{"formula": "ScRhPb", "sg": "Pnma", "xc": "MACE-MPA-0 (machine-learned potential)", "remark": "without LO-TO splitting", "highest Γ-point phonon frequency [cm-1]": 210}
{"formula": "MgHgO2", "sg": "Pmmn", "xc": "SevenNet-l3i5 (machine-learned potential)", "remark": "without LO-TO splitting", "highest Γ-point phonon frequency [cm-1]": 535}
{"formula": "CaLa3Te4", "sg": "Cmmm", "xc": "PET-MAD-S 1.6 (machine-learned potential)", "remark": "without LO-TO splitting", "highest Γ-point phonon frequency [cm-1]": 154}
{"formula": "Nb2Co4Si3", "sg": "P-3m1", "xc": "LDA", "remark": "without LO-TO splitting", "highest Γ-point phonon frequency [cm-1]": 382}
{"formula": "C5H7N3O3", "sg": "P21/c", "case": "at 2 GPa", "xc": "r2SCAN+D3(BJ)", "remark": "without LO-TO splitting", "highest Γ-point phonon frequency [cm-1]": 3230}
{"formula": "TiAu6Ag", "sg": "C2/m", "xc": "EAM (force field)", "remark": "without LO-TO splitting", "highest Γ-point phonon frequency [cm-1]": 197}
{"formula": "NICl6", "sg": "P-421m", "xc": "SevenNet-l3i5+D3(BJ) (machine-learned potential)", "remark": "without LO-TO splitting", "highest Γ-point phonon frequency [cm-1]": 606}
{"formula": "C34H42N6NiS4", "sg": "P-1", "case": "at 1 GPa", "xc": "r2SCAN+D3(BJ)", "remark": "without LO-TO splitting", "highest Γ-point phonon frequency [cm-1]": 3237}
{"formula": "HfH2Se2", "sg": "C2/m", "xc": "rev-vdW-DF2", "remark": "without LO-TO splitting", "highest Γ-point phonon frequency [cm-1]": 4235}
{"formula": "Ti3Co4Rh", "sg": "R-3m", "xc": "PBEsol", "remark": "without LO-TO splitting", "highest Γ-point phonon frequency [cm-1]": 337}
{"formula": "Ga2ClBr5", "sg": "Pm", "xc": "PET-OMat-S+D3(BJ) (machine-learned potential)", "remark": "without LO-TO splitting", "highest Γ-point phonon frequency [cm-1]": 405}
{"formula": "C32H30O8S2", "sg": "P-1", "case": "at 0.5 GPa", "xc": "rVV10", "remark": "without LO-TO splitting", "highest Γ-point phonon frequency [cm-1]": 3136}
{"formula": "Pt3Cu5", "sg": "P4mm", "xc": "SevenNet-l3i5 (machine-learned potential)", "remark": "without LO-TO splitting", "highest Γ-point phonon frequency [cm-1]": 235}
{"formula": "KBeP", "sg": "P63/mmc", "xc": "MACE-MPA-0 (machine-learned potential)", "remark": "without LO-TO splitting", "highest Γ-point phonon frequency [cm-1]": 598}
{"formula": "Ti2Au3", "sg": "Cmcm", "xc": "PET-OMat-S (machine-learned potential)", "remark": "without LO-TO splitting", "highest Γ-point phonon frequency [cm-1]": 224}
{"formula": "Na4Li4HfTiO8", "sg": "P-1", "xc": "MACE-MPA-0 (machine-learned potential)", "remark": "without LO-TO splitting", "highest Γ-point phonon frequency [cm-1]": 616}
{"formula": "Au7Al", "sg": "Fm-3m", "xc": "PBEsol+D3(BJ)-ATM", "remark": "without LO-TO splitting", "highest Γ-point phonon frequency [cm-1]": 174}
{"formula": "anti-CdCl2-type Cs2O", "case": "+3% biaxial strain in the (0001) plane, other dimensions held", "xc": "r2SCAN+D3(BJ)", "remark": "without LO-TO splitting", "highest Γ-point phonon frequency [cm-1]": 260}
{"formula": "Mg3Hg2SeTe4", "sg": "R3m", "xc": "SevenNet-0 (machine-learned potential)", "remark": "without LO-TO splitting", "highest Γ-point phonon frequency [cm-1]": 253}
{"formula": "RbSrSb", "sg": "P63/mmc", "xc": "PBEsol", "remark": "without LO-TO splitting", "highest Γ-point phonon frequency [cm-1]": 119}
{"formula": "SrCa2Ga4", "sg": "Immm", "xc": "SevenNet-0 (machine-learned potential)", "remark": "without LO-TO splitting", "highest Γ-point phonon frequency [cm-1]": 168}
{"formula": "SrNi2Si2", "sg": "I4/mmm", "xc": "SevenNet-0 (machine-learned potential)", "remark": "without LO-TO splitting", "highest Γ-point phonon frequency [cm-1]": 313}
{"formula": "WRu2Pt", "sg": "Amm2", "xc": "PET-MAD-S 1.6 (machine-learned potential)", "remark": "without LO-TO splitting", "highest Γ-point phonon frequency [cm-1]": 206}
{"formula": "InGaAlSb3", "sg": "P3m1", "xc": "r²SCAN", "remark": "without LO-TO splitting", "highest Γ-point phonon frequency [cm-1]": 317}